{"formula": "Sc3ZnO", "sg": "P63/m", "case": "neutral oxygen vacancy defect, supercell size: 30 atoms", "xc": "r2SCAN", "mean radial displacement of the defect's first coordination shell (positive outward) [Å]": 0.021, "maximum displacement of a host atom from its unrelaxed position [Å]": 0.216}
{"formula": "InAlTe3", "sg": "P21/c", "xc": "PBEsol+D3(BJ)", "electron effective mass m* [m0]": 0.60}
{"formula": "H2V2O5", "sg": "C2/m", "case": "(100) surface, 6.0 Å film", "xc": "HSE06", "valence band maximum below the vacuum level [eV]": 6.7}
{"formula": "LaRhSi(001) surface", "sg": "P213", "case": "thickness t = 6.3 Å", "xc": "HSE12s+SOC", "DOS within ~0.2 eV of E_F [states/eV per atom]": 0.462}
{"formula": "In3Sn", "sg": "Pm-3m", "case": "(111) surface, 8.1 Å film", "xc": "LDA (VWN)", "remark": "doubtful: it includes the strain energy of another functional's geometry", "surface energy σ [J m-2]": 0.5}
{"formula": "PdIn", "sg": "Pm-3m", "case": "calcium-on-indium substitution, site fraction 1/16", "xc": "HSE06", "remark": "doubtful", "energy of substitution [eV]": -0.4}
{"formula": "Zr2PS2", "sg": "R-3m", "case": "nitrogen-on-sulfur substitution, site fraction 1/14", "xc": "BEEF-vdW", "DOS within ~0.4 eV of E_F [states/eV per atom]": 0.264}
{"formula": "Mo2SSe3", "sg": "Pmn21", "xc": "r²SCAN+rVV10", "theoretical band gap E_g [eV]": 0.9}
{"formula": "In7PdSb8", "sg": "P-4m2", "case": "far pair", "xc": "r2SCAN", "shortest Pd–Pd distance [Å]": 6.418}
{"formula": "Ta7Cr6(10-11) surface", "sg": "R-3m", "case": "thickness t = 8.4 Å", "xc": "N12", "E_vac − E_F [eV]": 3.8}
{"formula": "Ba2Sc2O5", "sg": "Pbam", "case": "strontium-on-barium substitution, site fraction 1/8", "xc": "PBEsol", "energy of substitution [eV]": 0.0}
{"formula": "CrGaAl2", "sg": "I4/mmm", "case": "tungsten-on-chromium substitution, site fraction 1/8", "xc": "PBEsol", "energy of substitution [eV]": 0.2}
{"formula": "Hf3ZrP4", "sg": "P3m1", "xc": "r2SCAN", "DOS within ~0.4 eV of E_F [states/eV per atom]": 0.267}
{"formula": "H4NBr phase III", "xc": "LDA", "electron effective mass m* [m0]": 0.31}
{"formula": "Na3CrH6", "sg": "R-3", "xc": "PBEsol", "theoretical largest spacing between adjacent energy levels near the Fermi level [eV]": 1.920, "theoretical ε(lowest unoccupied) − ε(highest occupied) [eV]": 1.920}
{"formula": "alpha-arsenic telluride", "case": "yttrium-on-tellurium substitution (site 3 of 3), site fraction 1/18", "xc": "rVV10", "remark": "doubtful", "energy of substitution [eV]": -1.6}